Calculated properties

r2SCAN+rVV10 gives ClF3 adsorbed on Cl-terminated Ge(100)-(2×1) with one Cl per dimer atom (molecularly adsorbed at 0.78 per nm²) (remark: at best metastable, as a reacted form is lower in r2SCAN+rVV10) a shortest Cl(ads)–Cl(surf) bond of 2.71 Å and a maximum adsorption-induced Cl–F bond length change of 0.142 Å.